formula	space group	case	functional	remark	result	experiment
NiO	-	atomically thin sheet, +1.6% uniaxial strain in its plane, at right angles to a shortest lattice vector	revPBE	-	electronic density of states near the Fermi level (within about 0.2 eV) 0.651 states/eV per atom; DOS spin polarization near E$_F$ -48.41 %; max. atomic spin moment m$_s$ 0.998 μB; strain energy 2.296 meV atom⁻¹; uniaxial membrane stress (negative in compression) 1.417 N/m	-
GeSi$_6$C	No. 6	+2.4% uniaxial strain along [010], other dimensions held	GGA-PBEsol	-	electronic density of states near the Fermi level (within about 0.2 eV) 0.088 states/eV per atom; strain energy 5.227 meV atom⁻¹; σ (uniaxial, tension positive) 4.104 GPa	-
ferberite (WFeO$_4$)	No. 13	no spin	GGA-PBE	doubtful	relative energy vs. the run started from ferromagnetic order 715.4 meV per Fe atom	-
Nb3AsP2	C2	-	r2SCAN+rVV10	-	theoretical E$_{gap}$ 0.0 eV	-
Ga$_2$Mn$_3$V$_3$N$_2$	No. 115	-1.5% biaxial strain in the (110) plane, other dimensions held	GGA-PBE	-	net spin moment 0.4 μB per atom	-
CsGeClI$_2$	No. 47	-	PW91	-	theoretical smallest direct gap 1.995 eV	-
beta-Si$_3$N$_4$	-	-	PBE+D3	-	electron effective mass m* 0.50 m_e	Si3N4 (amorphous): electron mass = 0.5 m_e (film, approximate value)
ordered Si$_{1.5}$Ge$_{1.5}$N$_4$	No. 6	+4.5% shear strain between [100] and [010]	GGA-PBE	-	strain energy 5.630 meV atom⁻¹; tangential stress 3.447 GPa	-
Si$_2$GeO$_6$	No. 5	-	GGA-PBE	-	electron effective mass m* 0.55 m_e	-
GaAlSe3	C2/m	-	GGA-PBE	-	density ρ 4.802 g/cc; nearest-neighbor distance averaged over all atoms 2.467 angstrom; cell parameter a 16.46 angstrom; length of lattice vector b 3.853 angstrom; lattice parameter c 7.462 angstrom; angle between the a and c axes of the conventional cell 102.8 °	-
PtSnS$_4$	No. 156	+1.6% biaxial strain in the (0001) plane, other dimensions held	WC	doubtful	hole eff. mass (directional harmonic avg.) 1.148 m_e	-
ZnBeS$_2$	No. 187	-	LDA	doubtful; without LO-TO splitting	maximum zone-center phonon frequency (no LO-TO splitting) 513 cm^-1	-